Formula	Space group	Theory	Result	experimental value
BaGa5Si3	Pm	r2SCAN	density 4.83 g/cm³; energy above competing phases 40 meV/atom; cohesive energy 3.60 eV/atom; states at Fermi level 0.11 per eV per atom	-
YHf3N3	R3m	r2SCAN	density 11.32 g/cm³; cohesive energy 7.00 eV/atom; states at Fermi level 0.527 per eV per atom	-
K3SiTe3	C2/m	r2SCAN	density 3.32 g/cm³; energy above competing phases -84 meV/atom; cohesive energy 2.99 eV/atom	density 3.36 g/cm³ (monoclinic, directly measured)
CoPdP	Pnma	r2SCAN	density 8.95 g/cm³; energy above competing phases 52 meV/atom; cohesive energy 4.57 eV/atom; states at Fermi level 0.23 per eV per atom	-
AgCuNi2Fe2O4(BO3)2	Pbam	r²SCAN+U	density 5.44 g/cm³; energy above competing phases 66 meV/atom; states at Fermi level 0.10 per eV per atom	-
CuGaGeP3	P4/nmm	r²SCAN+rVV10	density 5.11 g/cm³; energy above competing phases 319 meV/atom; cohesive energy 3.60 eV/atom; states at Fermi level 0.19 per eV per atom	-
BaTiAs2	Cccm	r2SCAN	density 4.73 g/cm³; cohesive energy 4.16 eV/atom; states at Fermi level 0.053 per eV per atom	-
Rh2Si2Se	P63/mmc	r²SCAN+rVV10	density 7.09 g/cm³; energy above competing phases 163 meV/atom; cohesive energy 5.38 eV/atom; states at Fermi level 0.11 per eV per atom	-
RhVS3	P21/m	r²SCAN+rVV10	density 4.91 g/cm³; cohesive energy 4.93 eV/atom	-
W3O5	P21/c	r2SCAN	density 10.39 g/cm³; energy above competing phases 100 meV/atom; cohesive energy 6.63 eV/atom; states at Fermi level 0.07 per eV per atom	-
Bi2S3 (bismuth(III) sulfide)	R-3m	r²SCAN+rVV10	density 6.53 g/cm³; cohesive energy 3.29 eV/atom	Bi2S3 (Pnma): cohesive energy 1393.7 kJ/mol (298 K, standard enthalpy of atomisation); Bi2S3 (orthorhombic, Pnma): density 6.78 g/cm³ (298 K)
Mn4Ge	I4/m	r2SCAN	density 6.82 g/cm³; energy above competing phases -14 meV/atom; cohesive energy 3.49 eV/atom; states at Fermi level 0.44 per eV per atom	-